We ran DFT (r2SCAN) on Al4Hg (R-3m, no. 166) and found that its net spin moment is 0.0 Bohr magnetons per atom.
When GeO2 (Pbca) is calculated with r2SCAN+rVV10, the calculated minimum vertical gap between the valence and conduction bands is 3.00 eV. In experiments on GeO2 (rutile, P42/mnm), the band gap is 4.68 eV.
When AsNa3Se3 (P2_13, no. 198) is calculated with r2SCAN+rVV10, the calculated band gap is 2.3 eV.
We ran r2SCAN+rVV10 on CsLa2Y2Te5 (R-3m) and found that its volume per atom is 35 Å³ per atom.
When Ag3AuO16Sc4Zn8 (P-3m1, no. 164) is calculated with DFT (r2SCAN), the formation energy is -2.1 eV/atom.
We ran r2SCAN+rVV10 on GeLa3NaTe3 (I4_132, no. 214) and found that its B0 is 45 GPa.
When IrSiZr (Pnma, no. 62) is calculated with DFT (r2SCAN), the B0 is 215 GPa.
We ran HSEsol on InAl4N5 (Cmc21) and found that its formation energy is -1.3 eV/atom.